First-principles data

When monoclinic La5NO2Se4 in C2/m is calculated with HSE06, the theoretical band-gap energy is 2.26 eV. When tetragonal GaPt6Hf in P4/mmm is calculated with r2SCAN+SOC, the electronic density of states near the Fermi level (within about 0.4 eV) is 0.468 states/eV per atom. When the (11-20) surface of ScSb in P63/mmc (10.2 Å film) is calculated with PBEsol, the specific surface energy is 1.18 J m⁻². We ran HSE06 on O-site F in monoclinic IrK4O4 in C2/m (1 in every 16 substituted) and found that its lattice parameter a is 9.215 Å, its b is 6.335 Å, its unit-cell edge length c is 6.199 Å, its mean nearest-neighbor distance dNN of the dopant site is 2.244 Å and its per-atom volume change ΔV/V0 is -0.333 %. We ran r²SCAN on orthorhombic Ga6Co5Mn (0 0 1) in Immm (6.0 Å slab) (remark: doubtful) and found that its work function Φ is 4.72 eV. We ran PBEsol on tetragonal Sn3GaOs8W4 in I4/mmm (remark: doubtful: the cell and its end members may not have kept one structure) and found that its formation energy referenced to the P4/mmm phases of WOs2Ga and WOs2Sn is 10.54 meV per atom. When Co4NiIn5 in P4/mmm is calculated with PBEsol, the elastic tensor component C13 is 125.2 GPa, the elastic tensor component C33 is 193.3 GPa, the elastic tensor component C44 is 86.78 GPa, the maximum atom-resolved spin moment is 0.642 μ_B, the VRH Poisson's ratio is 0.325 and the polycrystalline longitudinal elastic wave velocity vl is 4.753 km/s. We ran r²SCAN on trigonal Al3CoRhRu in P3m1 and found that its electronic density of states near the Fermi level (within about 0.4 eV) is 0.247 states/eV per atom. When monoclinic Al2In2SeS3 in Cm is calculated with SevenNet-0 (machine-learned potential), the Γ-point frequency of the computational cell's topmost phonon branch is 450.5 cm-1. When tetragonal Ga4Ti2Sc (1 0 1) in I4/mmm (4.2 Å slab) is calculated with LDA (remark: doubtful: it includes the strain energy of another functional's geometry), the specific surface energy is 1.73 J m⁻². When tetragonal Ta5Sb4 (0 0 1) in I4/m (5.3 Å slab) is calculated with PBEsol, the work function Φ is 4.47 eV. We ran HSE06 on trigonal MoCrCN in P-3m1 and found that its electronic density of states near the Fermi level (within about 0.2 eV) is 0.303 states/eV per atom. We ran TM on Co-site Ir in monoclinic CoCl3 in C2/m (1 in every 8 substituted) (remark: doubtful: it includes the strain energy of another functional's geometry) and found that its energy of substitution is 0.91 eV. We ran HSE06 on tetragonal SnZr2 (1 0 1) in I4/mcm (8.7 Å slab) and found that its work function Φ is 3.56 eV. When monoclinic AlYLa2O6 in P2_1/c is calculated with r²SCAN, the crystallographic density Dx is 6.224 g/cm3, the average nearest-neighbor distance is 2.059 Å, the lattice parameter a is 5.654 Å, the b is 5.729 Å, the unit-cell edge length c is 9.794 Å and the ∠(a, c) of the conventional cell is 124.6 degrees. When tetragonal Co5Cr2V in I4/mmm is calculated with SOGGA11 (remark: doubtful: it includes the strain energy of another functional's geometry), the formation energy from the elements is 0.07 eV atom⁻¹.